Computed values

wurtzite-phase Al₀.₆₇Sc₀.₃₃N(0001) layer between two molybdenum (110) contacts held at the same potential, 8 cation planes thick, ordered alloy with zigzag chains of the rarer cation, bcc Mo strained to fit the film, single domain, with 1/3 O added for each outermost cation at its top interface, polarized toward the top interface / r2SCAN+rVV10 (remark: not checked against measurements; an interface reacted) / change in electron barrier height at the top interface relative to the stoichiometric interface: -0.18 eV
rutile GeO2 (P42/mnm), Cu on Ge's site, charge +1, spin 2, about C2v symmetry, nucleus: Cu with 6 O at 1.90 to 1.98 Å, part of the defect and with the most spin / r2SCAN on HSE06 geometries (remark: not a gapped ground state in this method) / N↑ − N↓ in the atom's Voronoi cell: 1.070 electrons
the aqueous cleavage of the Si-O bond of Si(OSiH3)3-OH (a cluster model of SiO2) by NH2O⁻, 3 further explicit waters, etchant at 1 mol/L, associative path / LC-ωPBE-D3(BJ)/SMD//B3LYP-D4 (remark: this method missed its lab check; the change with temperature is unreliable) / lg(k/s⁻¹) per bond from Eyring theory at 80 °C and c(etchant) = 1 mol/L: -1.0
OH- and H-passivated Si(100)-2×1 (one of each per dimer, OH lining one side of the row and H the other), C atom (bonded to 3 H and C; one of 4 alike) of intact adsorbed Hf(NEtMe)4, surface coverage 0.42 nm⁻² / r2SCAN ΔSCF on r2SCAN+rVV10 geometries (remark: its lab check passed, but had no case like this; the surface is metastable, as it has a lower form; at best metastable, as a reacted form is lower) / C 1s BE (vs. E_vac of the adsorbate-free surface, one-point calibration to experiment): 289.47 eV